[RPBE//rev-vdW-DF2] the reaction CO* → C* + O* on Ru(0001): activation barrier from the adsorbed reactant = 2.42 eV, energy of the transition state relative to the gas-phase reactant = 0.77 eV
[rev-vdW-DF2//r2SCAN+rVV10] CH4 on clean β-Ga2O3(010), intact molecule, surface coverage 0.73 nm^-2 (remark: the surface is metastable, as it has a lower form): adsorption energy (negative if bound) = -0.25 eV
[DFT-r2SCAN] N_O in a-InGaZnO4, first shell of the O site before the defect is introduced: Ga at 1.82 Å, In at 2.10 and 2.11 Å (remark: a learned potential made the glass; not checked against measurements, and a related check on crystals missed; one site in one model; in a larger cell the conduction band may take its electrons): reaction energy of filling the O vacancy (negative if favourable) (from ½N2, charge 0 when empty and -1 when filled, Fermi level at the conduction band minimum) = 0.90 eV, reaction energy of filling the O vacancy (negative if favourable) (from ½N2, charge +2 when empty and -1 when filled, Fermi level at the conduction band minimum) = 1.16 eV
[harmonic transition-state theory on rev-vdW-DF2] elementary step CH2C(CH)O* + * → CH2CCH* + O* on NiSi2(111) with Si termination (remark: this method missed its lab check on barriers): log10 of the forward rate constant in s⁻¹ (200 °C) = 1.9, log10 of the forward rate constant in s⁻¹ (300 °C) = 4.0, log10 of the forward rate constant in s⁻¹ (400 °C) = 5.5, log10 of the backward rate constant in s⁻¹ (300 °C, per site at unit coverages) = 6.7